CdSb4O9 (P2/c) | DFT (r2SCAN) | lattice thermal conductivity along a at 300 K by the Boltzmann equation in r2SCAN: 2.41 W/(m K) | lattice thermal conductivity along b at 300 K by the Boltzmann equation in r2SCAN: 2.30 W/(m K) | lattice thermal conductivity along c at 300 K by the Boltzmann equation in r2SCAN: 3.52 W/(m K) | free path beyond which half of the heat is carried at 300 K by the Boltzmann equation in r2SCAN: 42.8 nm | mean lattice thermal conductivity with one isotope of each element at 300 K by the Boltzmann equation in r2SCAN: 2.76 W/(m K) | share of the heat-carrying phonons' scattering that is by four-phonon collisions at 300 K by the Boltzmann equation in r2SCAN: 7.5 %
Y2Pt8B(151) (Amm2) | DFT (r2SCAN) | surface energy: 1.5 J/m²
yavapaiite-type BaGe(PO4)2 (C2/m), (101) surface | DFT (r2SCAN) | surface energy: 0.8 J/m²
Cu2MgSnTe4 (I-42m) | strained cells' levels (r²SCAN, without spin-orbit coupling) | electrons' deformation potential: 3.4 eV